{"formula": "hydroxylated α-cristobalite SiO2(101) (single silanols, 4.9 OH/nm²)", "case": "band of the symmetric Mo-O stretch of OH bonded to Mo (mixed with the motion of the slab's own bonds; one mode per cell) at the reacting site after the step O-MoCl3(OH)* + H2O → O-MoCl2(OH)2* + HCl (earlier: MoCl5 binds at O-H and loses Cl as HCl, then H2O replaces the grafted group's Cl with OH, releasing HCl), 1.6 nm² cell", "xc": "r²SCAN+rVV10", "remark": "such values missed their lab check in r2SCAN+rVV10; the product may have lower forms; less sure, as it couples to atoms that were held", "harmonic wavenumber [cm⁻¹]": 729, "harmonic wavenumber with deuterium substituted for hydrogen [cm⁻¹]": 713}